crystal, system, theory, remark, result
amorphous Al2O3 with 7.2 OH per nm², "reaction Mo(MeCp)(CO)2(NO) → Mo(MeCp)(CO)(NO)* + CO (Mo(MeCp)(CO)2(NO) = dicarbonyl(methylcyclopentadienyl)(nitrosyl)molybdenum), 1.11 nm² cell, gas at 10 Pa", transition-state theory on r2SCAN+rVV10, not checked against measurements; one patch of a glass that a learned potential made; the slab has a lower form, "Arrhenius-form activation energy for release of the gaseous product from the surface at 250 °C 0.13 eV; log₁₀ of the Arrhenius prefactor for desorption of the gaseous reaction product, in s⁻¹, at 250 °C 13.8; lg(k_des/s⁻¹) for gaseous product desorption, T = 250 °C 12.6"
"methylated amorphous SiO2 (a model of SiOCH), with 2.8 Si-CH3 and 1.4 OH per nm², carrying the product of O-H* + Ru(C6H6)(chd) → O-Ru(C6H6)(chd·H)*", "reaction Ru(C6H6)(chd·H)* + H2 → Ru(chd·H)(H2)* + C6H6 (with further changes of bonds), A = 1.45 nm², P = 10 Pa", transition-state theory on ωB97M-V//r2SCAN+rVV10, not checked against measurements; one patch of a glass that a learned potential made; other bonds change too; the slab may have a lower form, "Arrhenius-form activation energy for release of the gaseous product from the surface at 250 °C 0.48 eV; lg(k_des/s⁻¹) for gaseous product desorption, T = 250 °C 11.2"
amorphous Si3N4 with 4.3×10¹⁴ cm⁻² NH2 and 4.3×10¹⁴ cm⁻² NH, "reaction N-H* + MoCl5 → N-MoCl4* + HCl at a full inhibitor layer of butylamine (bound by BuNH2 → C4H11N*; 1.7 per nm²), less one molecule per cell,, A = 1.16 nm², P = 10 Pa", transition-state theory on r2SCAN+rVV10, not checked against measurements; its edge-sharing tetrahedra may be unusually reactive; one patch of a glass that a learned potential made; the separated products may be too high; the slab has a lower form; with estimated vibrations, "Arrhenius-form activation energy for release of the gaseous product from the surface at 400 °C 0.84 eV; log₁₀ of the Arrhenius prefactor for desorption of the gaseous reaction product, in s⁻¹, at 400 °C 16.0; lg(k_des/s⁻¹) for gaseous product desorption, T = 400 °C 9.7"
amorphous HfO2 with 6.7 OH per 100 Å² of surface, "reaction OH* + HexSH → C6H13S* + H2O (HexSH = hexanethiol), A = 1.19 nm², P = 10 Pa", transition-state theory on HSE06-D3(BJ)//r2SCAN+rVV10, not checked against measurements; one patch of a glass that a learned potential made, "Arrhenius-form activation energy for release of the gaseous product from the surface at 250 °C 0.65 eV; lg(k_des/s⁻¹) for gaseous product desorption, T = 250 °C 10.2"